Simulation summary

[DFT (PBEsol)] In₃GaP₄ (P4̄3m): Voigt–Reuss–Hill shear modulus = 35.90 GPa, Hill-averaged Young's modulus = 92.05 GPa, elastic tensor component C11 = 102.1 GPa, elastic tensor component C12 = 54.52 GPa, elastic tensor component C44 = 47.31 GPa